When AuLi2P [P6_3/mmc] (+2.4% biaxial strain in the (0001) plane) is calculated with GGA-PBE, the density of states within about 0.2 eV of the Fermi level is 0.072 states/eV per atom.

We ran MACE-MPA-0 (machine-learned potential) on HfO8PbSi2 [I-4m2] (remark: without LO-TO splitting) and found that its highest zone-center phonon is 918 cm⁻¹.

We ran GGA-PBEsol on HfO6SnZr [P3m1] and found that its electron effective mass is 0.70 electron masses.

We ran LDA on a 2D form of O3Tl4 (-1% biaxial strain in its plane) and found that its ionization energy is 4.75 eV.